Simulation summary

PtYP [#187], neutral missing platinum atom (v_Pt), Pt-rich
functional: r²SCAN
formation energy without structural relaxation: 2.01 eV
total magnetic moment change ΔM: 0.0 μB

Ag2AlBS4 [I-4], neutral S vacancy, S-rich
functional: r²SCAN
formation energy without structural relaxation: 4.40 eV
total magnetic moment change ΔM: 0.0 μB

AgTaS3 [Cmcm], neutral Ag vacancy, Ag-rich
functional: r²SCAN
formation energy without structural relaxation: 0.68 eV
total magnetic moment change ΔM: 0.0 μB

CuZrSi2 [#129], neutral missing copper atom (v_Cu), Cu-rich
functional: r²SCAN
formation energy without structural relaxation: 1.64 eV
total magnetic moment change ΔM: 0.0 μB

potassium silicide [#218], neutral missing potassium atom (v_K), site 8e at 0.17 0.17 0.17, K-rich
functional: r²SCAN
formation energy without structural relaxation: 1.77 eV
total magnetic moment change ΔM: 0.9 μB

Cu2CaSi2 [#139], neutral missing silicon atom (v_Si), Si-rich
functional: r²SCAN
formation energy without structural relaxation: 2.18 eV
total magnetic moment change ΔM: 0.0 μB

Ga4AsP3 [#215], neutral missing arsenic atom (v_As), As-rich
functional: r²SCAN
formation energy without structural relaxation: 4.25 eV
total magnetic moment change ΔM: 1 μB

Bi2GaLa [#191], neutral missing lanthanum atom (v_La), La-rich
functional: r2SCAN+rVV10
formation energy without structural relaxation: 5.06 eV

InCoSc2 [#123], neutral missing cobalt atom (v_Co), Co-rich
functional: r²SCAN
formation energy without structural relaxation: 1.36 eV
total magnetic moment change ΔM: -2 μB

Sr6YAlB6O18 [#148], neutral missing aluminum atom (v_Al), Al-rich
functional: r²SCAN
formation energy without structural relaxation: 14.41 eV
total magnetic moment change ΔM: 3 μB

hexagonal gallium nitride, neutral missing gallium atom (v_Ga), Ga-rich
functional: r²SCAN
formation energy without structural relaxation: 7.97 eV
total magnetic moment change ΔM: 3 μB

SnCuCa [#44], neutral missing copper atom (v_Cu), site 4d at 0 0.07 0.38, Cu-rich
functional: r²SCAN
formation energy without structural relaxation: 0.68 eV
total magnetic moment change ΔM: 0.0 μB

AlInZnO4 [#63], neutral missing oxygen atom (v_O), site 8f at 0 0.24 0.52, O-rich
functional: r²SCAN
formation energy without structural relaxation: 5.46 eV
total magnetic moment change ΔM: 0.0 μB

In9Ir2Ba [#191], neutral missing iridium atom (v_Ir), Ir-rich
functional: r²SCAN
formation energy without structural relaxation: 1.95 eV
total magnetic moment change ΔM: 0.0 μB

Zr3Cu4Si4 [Immm], neutral Si vacancy, site 4i at 0 0 0.22, Si-rich
functional: r²SCAN
formation energy without structural relaxation: 2.49 eV
total magnetic moment change ΔM: 0.0 μB

NiAs-type nickel selenide, neutral missing selenium atom (v_Se), Se-rich
functional: r²SCAN
formation energy without structural relaxation: 2.39 eV
total magnetic moment change ΔM: 0.0 μB

RhCa4 [#64], neutral missing rhodium atom (v_Rh), Rh-rich
functional: r2SCAN+rVV10
formation energy without structural relaxation: 0.88 eV
total magnetic moment change ΔM: 0.0 μB

CaPdSn [Pnma], neutral Sn vacancy, Sn-rich
functional: r²SCAN
formation energy without structural relaxation: 2.41 eV
total magnetic moment change ΔM: 0.0 μB

NbLaBa2O6 [#12], neutral missing niobium atom (v_Nb), Nb-rich
functional: r²SCAN
formation energy without structural relaxation: 18.59 eV
total magnetic moment change ΔM: 1 μB

CdAs [#61], neutral missing cadmium atom (v_Cd), Cd-rich
functional: r²SCAN
formation energy without structural relaxation: 1.68 eV
total magnetic moment change ΔM: 0.0 μB

GaMo4S8 [F-43m], neutral Mo vacancy, Mo-rich
functional: r²SCAN
formation energy without structural relaxation: 3.41 eV
total magnetic moment change ΔM: 0.0 μB

NASICON-type NaHf2As3O12, neutral missing arsenic atom (v_As), As-rich
functional: r²SCAN
formation energy without structural relaxation: 13.97 eV
total magnetic moment change ΔM: 1 μB

Zr4Al3C6 [P63/mmc], neutral Al vacancy, site 4f at 1/3 2/3 0.69, Al-rich
functional: r²SCAN
formation energy without structural relaxation: 5.56 eV
total magnetic moment change ΔM: 0.0 μB

iron mononitride [#216], neutral missing iron atom (v_Fe), Fe-rich
functional: r²SCAN
formation energy without structural relaxation: 5.20 eV

Zn2MgO3 [#9], neutral missing oxygen atom (v_O), site 4a at 0.37 0.08 0.13, O-rich
functional: r²SCAN
formation energy without structural relaxation: 4.88 eV
total magnetic moment change ΔM: 0.0 μB

beta-Sn4Ir, neutral missing tin atom (v_Sn), Sn-rich
functional: r²SCAN
formation energy without structural relaxation: 1.97 eV
total magnetic moment change ΔM: 0.0 μB

Zn2CaSi2 [#139], neutral missing silicon atom (v_Si), Si-rich
functional: r²SCAN
formation energy without structural relaxation: 1.03 eV

ZrTiSe4 [P2/m], neutral Zr vacancy, Zr-rich
functional: r2SCAN+rVV10
formation energy without structural relaxation: 7.83 eV
total magnetic moment change ΔM: 0.0 μB

lacunar spinel Ta4GaSe8, neutral missing tantalum atom (v_Ta), Ta-rich
functional: r²SCAN
remark: Another defect let the crystal relax to a form that is 6 meV per atom lower, so the crystal may be unstable, though in a metal so small a gain may come from the sampling of k-points
formation energy without structural relaxation: 1.92 eV

tetragonal silver indium selenide, neutral missing indium atom (v_In), In-rich
functional: r2SCAN+rVV10
formation energy without structural relaxation: 4.60 eV

NbCa2N3 [#15], neutral missing niobium atom (v_Nb), Nb-rich
functional: r²SCAN
formation energy without structural relaxation: 14.34 eV
total magnetic moment change ΔM: 1 μB

In2Ni3Se2 shandite, neutral missing indium atom (v_In), site 3a at 0 0 0, In-rich
functional: r²SCAN
formation energy without structural relaxation: 1.71 eV